{"compound": "tetragonal AgCaCuSi2", "space_group": "I-4m2, #119", "method": "PET-OMat-S (machine-learned potential)", "atomic volume [Å³ per atom]": 18}
{"compound": "tetragonal CrMo2W(110) slab", "space_group": "P4/mmm, #123", "system": "6.5 Å thick film", "method": "HSE06", "calculated E_g [eV]": 0.0}
{"compound": "rhombohedral BPd6Y2(0001) slab", "space_group": "R-3m, #166", "system": "9.3 Å thick film", "method": "HSE06", "vacuum work function [eV]": 4.4}
{"compound": "tetragonal Nb2Pt(101) slab", "space_group": "I4/mcm, #140", "system": "10.0 Å thick film", "method": "r2SCAN", "density of states N(E) averaged over approximately E_F ± 0.2 eV [states/eV per atom]": 0.964}
{"compound": "Ni2Co3RuSi4", "space_group": "P2/m", "method": "r2SCAN", "atomic volume [Å³ per atom]": 12}
{"compound": "Cd2HgSeTe2", "space_group": "Cm", "system": "(010) surface, 4.5 Å film", "method": "HSE06", "surface formation energy [J m⁻²]": 0.2}
{"compound": "tetragonal Ca2GeIr2Si", "space_group": "P4mm, #99", "system": "point defect Vac_Ir^{0}, 24-atom supercell", "method": "HSE06", "density of states N(E) averaged over approximately E_F ± 0.4 eV [states/eV per atom]": 0.398}
{"compound": "orthorhombic NiSc3Zn2(010) slab", "space_group": "Cmmm, #65", "system": "13.7 Å thick film", "method": "r2SCAN", "avg. NN distance r_NN [Å]": 2.723, "slab thickness between the outermost nuclei [Å]": 11.42, "shortest interatomic distance d_min [Å]": 2.566}
{"compound": "rhombohedral As2BaCu4", "space_group": "R-3m, #166", "system": "point defect S_As, 1/8 substitution", "method": "r2SCAN+SOC", "remark": "doubtful: it includes the strain energy of another functional's geometry", "energy of substitution [eV]": -0.3}
{"compound": "MgHg2Te3", "space_group": "Imm2", "method": "r2SCAN", "a-axis length [Å]": 4.638, "b lattice parameter [Å]": 13.87, "lattice parameter c [Å]": 6.511}
{"compound": "tetragonal Ba2S4V", "space_group": "I4/mmm, #139", "system": "point defect In_V, 1/5 substitution", "method": "PBEsol", "energy of substitution [eV]": 1.8}
{"compound": "YScN2", "space_group": "C2/m", "system": "neutral Sc interstitial, 32-atom cell, from the pure elements", "method": "SevenNet-l3i5+D3(BJ) (machine-learned potential)", "defect formation enthalpy ΔH_f [eV]": 4.8}
{"compound": "rhombohedral Co4Cu2Ni(11-20) slab", "space_group": "R3m, #160", "system": "4.9 Å thick film", "method": "PBEsol", "density of states N(E) averaged over approximately E_F ± 0.2 eV [states/eV per atom]": 1.069, "highest spin moment of any atom [μ_B]": 1.884}
{"compound": "Sr3SSe2", "space_group": "P-3m1", "system": "(11-20) surface, 10.8 Å film", "method": "PET-OMat-S+D3(BJ) (machine-learned potential)", "surface formation energy [J m⁻²]": 1.0}
{"compound": "NaSrCuF6", "space_group": "P312", "system": "neutral Cu interstitial, 27-atom cell", "method": "PBEsol", "M_tot per cell [μ_B]": 5, "highest spin moment of any atom [μ_B]": 0.940}
{"compound": "Y5BSe4", "space_group": "I4/m", "system": "In substituting for Y (next to 2 B and 4 Se), 1 in 15", "method": "r2SCAN", "density of states N(E) averaged over approximately E_F ± 0.4 eV [states/eV per atom]": 0.376}
{"compound": "monoclinic CHf4N5Zr2", "space_group": "C2/m, #12", "system": "point defect C_N^{0} (site 3 of 3), 36-atom simulation cell, with respect to the elemental phases", "method": "SevenNet-0 (machine-learned potential)", "defect formation enthalpy ΔH_f [eV]": 1.4}
{"compound": "tetragonal Pt3Rh5", "space_group": "P4/mmm, #123", "method": "PBEsol", "atomic volume [Å³ per atom]": 14}
{"compound": "monoclinic ordered AgTe1.5S0.5(010) slab", "space_group": "Cc, #9", "system": "6.0 Å thick film", "method": "WC", "vacuum work function [eV]": 4.6}
{"compound": "orthorhombic CaGa3Ru2(110) slab", "space_group": "Cmcm, #63", "system": "6.0 Å thick film", "method": "PET-OMAD-S (machine-learned potential)", "surface formation energy [J m⁻²]": 1.4}
{"compound": "orthorhombic Cu3Pd4Pt", "space_group": "Pmma, #51", "system": "point defect Vac_Pt^{0}, 32-atom simulation cell, with respect to the elemental phases", "method": "PBEsol", "defect formation enthalpy ΔH_f [eV]": 1.6}
{"compound": "tetragonal CuGa2Hf2(100) slab", "space_group": "P4/mbm, #127", "system": "6.3 Å thick film", "method": "r2SCAN", "avg. NN distance r_NN [Å]": 2.579, "slab thickness between the outermost nuclei [Å]": 5.300, "shortest interatomic distance d_min [Å]": 2.429}
{"compound": "ZnO", "space_group": "Pnma", "system": "(001) surface, 5.2 Å film", "method": "PBEsol", "surface formation energy [J m⁻²]": 0.5}
{"compound": "K2NaTiOF5", "space_group": "I4mm", "system": "(100) surface, 5.9 Å film", "method": "HSE06", "surface formation energy [J m⁻²]": 0.4}
{"compound": "BaBiSe3", "space_group": "P-1", "method": "r2SCAN", "a-axis length [Å]": 5.841, "b lattice parameter [Å]": 8.149, "lattice parameter c [Å]": 8.359}
{"compound": "orthorhombic AsBaCaCdP(100) slab", "space_group": "Cmc21, #36", "system": "8.7 Å thick film", "method": "HSE12s", "remark": "doubtful: it includes the strain energy of another functional's geometry", "surface formation energy [J m⁻²]": 0.9}
{"compound": "Cu2InAlS4", "space_group": "I-42m", "system": "(100) surface, 5.4 Å film", "method": "r2SCAN", "surface formation energy [J m⁻²]": 0.9}
{"compound": "Rb4PtAs2", "space_group": "R-3m", "system": "(11-20) surface, 14.5 Å film", "method": "r2SCAN", "surface formation energy [J m⁻²]": 0.3}
{"compound": "orthorhombic PtSi2Ti(010) slab", "space_group": "Pmn21, #31", "system": "5.6 Å thick film", "method": "PBEsol", "vacuum work function [eV]": 4.3}
{"compound": "trigonal Ba3Cu4P4", "space_group": "P-3m1, #164", "system": "point defect Vac_P^{0} (4-fold site), 33-atom simulation cell, with respect to the elemental phases", "method": "PET-OMAD-S (machine-learned potential)", "defect formation enthalpy ΔH_f [eV]": 0.7}
{"compound": "monoclinic Cd8O16Ti3Zr", "space_group": "P2, #3", "method": "r2SCAN", "mean Ti–neighbor distance (6 nearest neighbors) [Å]": 1.988, "mean Zr–neighbor distance (6 nearest neighbors) [Å]": 2.104}
{"compound": "2H-NbS2", "system": "point defect Se_S, 1/16 substitution", "method": "HSE06+D3(BJ)", "remark": "doubtful: it includes the strain energy of another functional's geometry", "energy of substitution [eV]": 0.2}